compound & symmetry & case & method & remark & result \\
\hline
H$_4$Si$_2$C$_2$OF$_2$(010) & Imm2 & - & r2SCAN+rVV10 & - & ionization potential 5.81 eV \\
NaHfTaV2Ge2O & P4/nmm & (201) surface & r2SCAN & perhaps lowered by a distortion & surface energy 1.85 J/m² \\
TiTe$_5$ & Cmcm & - & r2SCAN+D4 & - & shear modulus 12 GPa; Young's modulus 30 GPa \\
rhombohedral FeLaO$_3$(10$\bar{1}$4) & R$\bar{3}$c & - & the study of adsorption in HSE06+D4 (starting from r2SCAN's structures) & - & adsorption energy of OH by HSE06+D4 0.62 eV \\
Zn$_3$Ge$_5$Re$_4$O$_6$N$_{10}$(10$\bar{1}$1) & R3m & - & r2SCAN & may be polar & surface energy 1.80 J/m² \\
InBi$_3$S$_6$ & R3m & - & r2SCAN+rVV10 & - & volume 25.2 Å³ per atom \\
Sn$_2$W$_8$Ta$_{14}$Cs$_3$Sb$_4$ & C2/m & - & r2SCAN+rVV10 & - & calculated band gap 0.00 eV \\
AlPS$_4$ & P$\bar{4}$2c & - & HSE06 & - & calculated least direct gap 4.11 eV \\